DFT results

## Ru(0001) (clean surface), reaction [C9H22NO3Si]* + Ru(tmm)(CO)3 → [C9H22NO3Si]Ru(tmm)(CO)2* + CO (Ru(tmm)(CO)3 = tricarbonyl(trimethylenemethane)ruthenium) at a full inhibitor layer of (3-aminopropyl)triethoxysilane (bound by APTES → SiC9H22NO3* + ½ H2; 1.3 per nm²), slab cell with a surface area of 1.57 nm²
rev-vdW-DF2//r²SCAN+rVV10 results
remark: not checked against measurements; from a constrained structure, not a true saddle
apparent activation energy relative to the separated reactants: 1.92 eV
energy barrier with respect to the adsorbed state: 2.40 eV

## amorphous HfO₂ surface with an OH density of 6.7 nm⁻², reaction O-H* + HfCp(OMe)3 → O-Hf(C5H5)(OMe)2* + MeOH (HfCp(OMe)3 = (cyclopentadienyl)trimethoxohafnium) at a full inhibitor layer of aniline (bound by aniline + OH* → C6H6N* + H2O; 4.2 per nm²), less one molecule per cell,, slab cell with a surface area of 1.19 nm²
r²SCAN+rVV10 results
remark: not checked against measurements; one patch of a glass that a learned potential made; the top may be a constrained point on the way into the layer
apparent activation energy relative to the separated reactants: -0.38 eV
ΔETS = ETS(with inhibitor) − ETS(without inhibitor), best site on each surface: 1.61 eV

## clean TiN(100) surface, reaction [C6H6N]* + Si2Cl6 → Cl* + [C6H6N]Si(SiCl3)Cl2 at a full inhibitor layer of aniline (bound by aniline → C6H6N* + ½ H2; 4.5 per nm²), slab cell with a surface area of 1.78 nm²
optB88-vdW//r²SCAN+rVV10 results
remark: not checked against measurements; a higher saddle may lie on the way
apparent activation energy relative to the separated reactants: 2.09 eV

## a-MoO₃ with 4.1 OH/nm² (Mo native oxide model), reaction O-H* + Hf(MeCp)2Me2 → O-Hf(MeCp)2Me* + CH4 (Hf(MeCp)2Me2 = dimethylbis(methylcyclopentadienyl)hafnium), 1.46 nm² supercell, gas pressure 10 Pa
transition-state theory on r²SCAN+rVV10 results
remark: this method missed its lab check on sticking probabilities; from a constrained structure, not a true saddle; one patch of a glass that a learned potential made; with estimated vibrations
Arrhenius activation energy Ea with the adsorbed state as initial state, T = 250 °C: 0.42 eV
log10 of the prefactor of the reaction from the adsorbed state in s⁻¹ at 250 °C: 12.0
log10 of the surface reaction rate constant relative to the adsorbed state, k in s⁻¹, T = 250 °C: 7.9
base-10 logarithm of the reactive sticking coefficient, 250 °C: -1.2

## clean (001) surface of C54-TiSi₂, H2 adsorbed on a full inhibitor layer of butanethiol (bound by BuSH → C4H9S* + H*; 5.1 per nm²), slab cell with a surface area of 1.57 nm²
transition-state theory on rev-vdW-DF2//r²SCAN+rVV10 results
remark: r2SCAN+rVV10 missed its lab check on layers' densities and losses; the slab has a lower form
base-10 logarithm of the rate constant for desorption of the intact molecule in s⁻¹ at 150 °C: 12.3
base-10 logarithm of the rate constant for desorption of the intact molecule in s⁻¹ at 250 °C: 12.2
base-10 logarithm of the rate constant for desorption of the intact molecule in s⁻¹ at 350 °C: 12.1
base-10 logarithm of the rate constant for desorption of the intact molecule in s⁻¹ at 450 °C: 12.0

## amorphous Al₂O₃ surface with an OH density of 7.2 nm⁻², trimethylindium adsorbed on a full inhibitor layer of (dimethylamino)trimethylsilane (bound by SiMe3(NMe2) + H* → SiC3H9* + C2H7N; 2.7 per nm²), less one molecule per cell,, slab cell with a surface area of 1.11 nm²
r²SCAN+rVV10 results
remark: one patch of a glass that a learned potential made; the slab has a lower form
closest In···O contact, In of the molecule to O of the surface: 2.29 Å
height of the precursor In atom above the topmost heavy atom of the undisturbed layer: -1.4 Å
Q_Bader(adsorbate): -0.04 e

## bare Cu(111) surface relative to amorphous InGaZnO₄ with 6.9 OH nm⁻², initial uptake of tetrakis(tert-butoxo)hafnium with no inhibitor, partial pressure of the precursor: 10 Pa
transition-state theory on rev-vdW-DF2//r²SCAN+rVV10 (no better than guessing on published processes) results
remark: this method missed its lab check on sticking probabilities; first steps on ideal surfaces, not a film's selectivity; one patch of a glass that a learned potential made; the slab has a lower form; this approach missed its lab check on selectivity; uptake on InGaZnO4 may be too high
log10 of the ratio of the uptake rate on Cu(111) to that on InGaZnO₄ at 150 °C: -5.1

## OH-terminated disordered RuO₂ layer on Ru(0001) at 3.8 OH/nm², modelling native ruthenium oxide, reaction C4H9S* + H2O → BuSH + OH* at a full inhibitor layer of butanethiol (bound by BuSH + OH* → C4H9S* + H2O; 3.8 per nm²), slab cell with a surface area of 1.57 nm²
r²SCAN+rVV10 results
remark: this method missed its lab check on layers' densities and losses; one patch of a glass that a learned potential made
ΔE_rxn (separated reactants → adsorbed products): 0.67 eV
ΔE, separated reactants → separated products: 1.62 eV
ΔE_des (gaseous product): 0.95 eV

## amorphous Si₃N₄ with 4.3 NH₂ and 4.3 NH per 100 Å² of surface, reaction [C2H4S2]H* + Hf(NMe2)4 → [C2H4S2]Hf(NMe2)3* + HNMe2 (Hf(NMe2)4 = tetrakis(dimethylamido)hafnium) at a full inhibitor layer of 1,2-ethanedithiol (bound by ethanedithiol + NH2* → C2H5S2* + NH3; 3.4 per nm²), 1.16 nm² supercell, gas pressure 10 Pa
transition-state theory on ωB97M-V//r²SCAN+rVV10 results
remark: not checked against measurements; its edge-sharing tetrahedra may be unusually reactive; one patch of a glass that a learned potential made; the reference layer relaxed to a lower form; the slab has a lower form; the top may be a constrained point on the way into the layer; with estimated vibrations
Arrhenius activation energy Ea with the adsorbed state as initial state, T = 250 °C: 0.30 eV
log10 of the surface reaction rate constant relative to the adsorbed state, k in s⁻¹, T = 250 °C: 10.2
log10(k_−1/s⁻¹) for the reverse step at 250 °C: 3.8
base-10 logarithm of the reactive sticking coefficient, 250 °C: -1.2

## methylated amorphous SiO2 (a model of SiOCH), with 2.8 Si-CH3 and 1.4 OH per nm², carrying the product of O-H* + Ru(EtCp)(NC4H4) → O-Ru(EtCp)* + pyrrole, reaction Ru(EtCp)* + H2 → RuH(EtCp)* + H* (with that H on an atom that held the fragment), 1.45 nm² cell, gas at 10 Pa
transition-state theory on optB88-vdW//r²SCAN+rVV10 results
remark: not checked against measurements; one patch of a glass that a learned potential made; the reference surface relaxed to a lower form; the slab may have a lower form
Arrhenius activation energy Ea with the adsorbed state as initial state, T = 250 °C: 1.06 eV
log10 of the surface reaction rate constant relative to the adsorbed state, k in s⁻¹, T = 250 °C: 2.8
log10 of the forward rate per site in s⁻¹ at 250 °C, ignoring the reverse reaction: -3.8

## amorphous TiO₂ surface with an OH density of 4.1 nm⁻², TiCl4 adsorbed on a full inhibitor layer of (dimethylamino)trimethylsilane (bound by SiMe3(NMe2) + H* → SiC3H9* + C2H7N; 3.4 per nm²), less one molecule per cell,, slab cell with a surface area of 1.46 nm²
r²SCAN+rVV10 results
remark: it binds more strongly between the inhibitors; one patch of a glass that a learned potential made
closest Cl···Ti contact, Cl of the molecule to Ti of the surface: 2.58 Å
closest Ti···O contact, Ti of the molecule to O of the surface: 2.00 Å
height of the precursor Ti atom above the topmost heavy atom of the undisturbed layer: -2.7 Å
Q_Bader(adsorbate): -0.16 e

## bare Mo(110) surface relative to amorphous SiO₂ with 4.1 OH nm⁻², initial uptake of (2,4-dimethylpentadienyl)(ethylcyclopentadienyl)ruthenium with no inhibitor, partial pressure of the precursor: 10 Pa
transition-state theory on r²SCAN+rVV10 (no better than guessing on published processes) results
remark: this method missed its lab check on sticking probabilities; first steps on ideal surfaces, not a film's selectivity; one patch of a glass that a learned potential made; the slab has a lower form; this approach missed its lab check on selectivity; uptake on Mo(110) may be too high; uptake on SiO2 is rough
log10 of the ratio of the uptake rate on Mo(110) to that on SiO₂ at 250 °C: 7.1
log10 of the ratio of the uptake rate on Mo(110) to that on SiO₂ at 350 °C: 5.8

## Mo(110) (clean surface), reaction MoO2Cl2 → MoOCl2* + O* at a full inhibitor layer of octylphosphonic acid (bound by OctPO3H2 → PC8H18O3* + ½ H2; 5.9 per nm²), slab cell with a surface area of 1.54 nm²
optB88-vdW//r²SCAN+rVV10 results
remark: not checked against measurements; a structure isn't fully relaxed; from a constrained structure, not a true saddle; the inhibitors move aside, over an unknown barrier
apparent activation energy relative to the separated reactants: 3.89 eV
energy barrier with respect to the adsorbed state: 4.54 eV
ΔETS = ETS(with inhibitor) − ETS(without inhibitor), best site on each surface: 8.52 eV

## W(110) (clean surface), reaction SiH(NMe2)3 → Si(NMe2)3* + H* (SiH(NMe2)3 = tris(dimethylamino)silane) at a full inhibitor layer of aniline (bound by aniline → C6H6N* + ½ H2; 2.7 per nm²), less one molecule per cell,, slab cell with a surface area of 1.48 nm²
r²SCAN+rVV10 results
reacting Si-H distance at the transition state: 1.69 Å
reacting Si-W distance at the transition state: 3.07 Å
reacting H-W distance at the transition state: 1.88 Å

## Co(0001) (clean surface), reaction CoCp(CO)2 → C7H4CoO2* + H* (by C-H scission; CoCp(CO)2 = dicarbonyl(cyclopentadienyl)cobalt), 0.84 nm² supercell, gas pressure 10 Pa
transition-state theory on optB88-vdW//r²SCAN+rVV10 results
remark: r2SCAN+rVV10 missed its lab check on sticking probabilities; other bonds change too; with estimated vibrations
log10(k_−1/s⁻¹) for the reverse step at 250 °C: 9.3

## Si(100)-(2×1), with one H on each dimer atom, carrying the product of Si-H* + MoO2Cl2 → Si-MoO2Cl* + HCl (with one of its O inserted into a bond of the surface), reaction MoOCl(μ-O)* + H2 → MoHO(μ-O)* + HCl, 1.18 nm² supercell, gas pressure 10 Pa
transition-state theory on r²SCAN+rVV10 results
remark: not checked against measurements; a barrierless path may exist; a lower path may exist; a spin crossing wasn't calculated; a structure isn't fully relaxed; the precursor's own reaction is doubtful
log10 of net reaction events per site per second at 150 °C, disregarding competing reactions: -12.2
log10 of net reaction events per site per second at 250 °C, disregarding competing reactions: -9.1
log10 of net reaction events per site per second at 350 °C, disregarding competing reactions: -7.0
log10 of net reaction events per site per second at 450 °C, disregarding competing reactions: -5.6